Computed values

Formula & Space group & Functional & Remark & ΔE$_f$ [eV atom⁻¹] \\
\hline
CrTa$_2$ & No. 139 & HSE & doubtful: it includes the strain energy of another functional's geometry & 0.26 \\
ordered Hf$_{0.5}$Zr$_{0.5}$Zn$_2$ & No. 71 & PET-OMAD-S (machine-learned potential) & - & -0.29 \\